Simulation summary

## low-density a-InGaZnO₄ (5.53 g/cm³) with interstitial H, 168-atom model no. 1
HSE06 + transition-state theory with r2SCAN prefactors results
remark: a learned potential made the glass; the activation energy is too high, to judge by measurements
log10 D (cm²/s) at 100 °C, E_F at the CBM, with trapping in charge state -1: -16.6
log10 D (cm²/s) at 200 °C, E_F at the CBM, with trapping in charge state -1: -13.2
log10 D (cm²/s) at 300 °C, E_F at the CBM, with trapping in charge state -1: -11.1
log10 D (cm²/s) at 400 °C, E_F at the CBM, with trapping in charge state -1: -9.6